Simulation summary

According to MACE-MPA-0 (machine-learned potential), CaGeSe2O8 (R-3m) has a lowest optical phonon at the zone centre (negative if imaginary) of -131.6 cm⁻¹.